First-principles data

At the DFT-PBEsol level, Na4In3RhSe8 (R-3m) shows a bulk modulus of 45 GPa.
At the PET-OMat-S (machine-learned potential) level, Ba2Ni3PdP8 (P-4m2, no. 115) (remark: doubtful: the cell is unstable against strain in DFT) shows a bulk modulus of 97 GPa.
At the PET-MAD-S 1.6+D3(BJ) (machine-learned potential) level, NbSe2H (R3m, no. 160) shows a bulk modulus of 45 GPa.
According to PET-OMAD-S (machine-learned potential), Pd2CuAl (Pmmm, no. 47) (remark: doubtful: it relaxed to a cell whose proportions differ from the given one's by over 8%) has a bulk modulus of 167 GPa.
According to DFT-PBEsol, Hf5RuZn4 (P4/mmm, no. 123) has a bulk modulus of 140 GPa.
According to PET-OMAD-S (machine-learned potential), Hf2Zr10AlGaSb4 (Imm2) has a bulk modulus of 105 GPa.
At the PET-OMat-S (machine-learned potential) level, TiNbSi (Ima2, no. 46) shows a bulk modulus of 160 GPa.
According to PET-OMat-S (machine-learned potential), Zn3HgSSeTe2 (Fmm2, no. 42) has a bulk modulus of 46 GPa.
According to DFT-PBEsol, Co6Fe3AlIn2 (Immm, no. 71) has a bulk modulus of 193 GPa.
At the DFT-PBEsol level, Pd8Zn2Sb (C2/m, no. 12) shows a bulk modulus of 176 GPa.
At the DFT-PBEsol level, Co3CuNi (Cm) shows a bulk modulus of 221 GPa.
According to PET-OMAD-S (machine-learned potential), SrAu2Ga (P63/mmc, no. 194) has a bulk modulus of 56 GPa.
According to DFT-r2SCAN, Mn4Al3GaGe4 (I4mm, no. 107) has a bulk modulus of 105 GPa.
At the DFT-PBEsol level, TaRh2Ga (P4/mmm, no. 123) shows a bulk modulus of 241 GPa.
At the DFT-PBEsol level, CrPdAg2 (P4/mmm) shows a bulk modulus of 137 GPa.
According to DFT-PBEsol, Ag2HgGeSe2Te2 (Fmm2, no. 42) has a bulk modulus of 50 GPa.
According to PET-OMat-S (machine-learned potential), LaFe2Si (R-3m, no. 166) has a bulk modulus of 92 GPa.
At the rVV10 level, Ga2Te4Se (C2/m) shows a bulk modulus of 24 GPa.
According to PET-MAD-S 1.6 (machine-learned potential), Ba3Ru4Ga4 (I-43m, no. 217) has a bulk modulus of 69 GPa.
According to SevenNet-0 (machine-learned potential), Ni9Ag2AuC3 (P-3m1, no. 164) has a bulk modulus of 179 GPa.
According to MACE-MPA-0 (machine-learned potential), La2RuRh3Si2P2 (C2, no. 5) has a bulk modulus of 122 GPa.
According to DFT-PBEsol, SrCa4O5 (C2/m, no. 12) has a bulk modulus of 109 GPa.
At the SevenNet-l3i5 (machine-learned potential) level, Rb3O4F (I4/mmm) shows a bulk modulus of 19 GPa.
At the EAM (force field) level, PdPt2Al (P4/mmm, no. 123) shows a bulk modulus of 229 GPa.
According to DFT-PBEsol, RuRhTe4 (P21/c, no. 14) has a bulk modulus of 121 GPa.
According to MACE-MPA-0 (machine-learned potential), K2Rb3AuO2Te (Pmm2, no. 25) has a bulk modulus of 23 GPa.
At the DFT-PBEsol level, Ti5ZnSb2 (I4/mcm, no. 140) shows a bulk modulus of 129 GPa.
At the PET-OMat-S+D3(BJ) (machine-learned potential) level, MgHgZn2Te2Se2 (C2) shows a bulk modulus of 48 GPa.
According to PET-MAD-S 1.6 (machine-learned potential), CdHg3S2Te2 (Amm2, no. 38) has a bulk modulus of 46 GPa.
According to DFT-PBEsol, Ba3SrCu2Si4O14 (Cm, no. 8) has a bulk modulus of 91 GPa.
At the SevenNet-l3i5 (machine-learned potential) level, CuI2Cl (P21/m) shows a bulk modulus of 13 GPa.
According to DFT-HSE06, LaIrCoP2 (I-4m2, no. 119) has a bulk modulus of 140 GPa.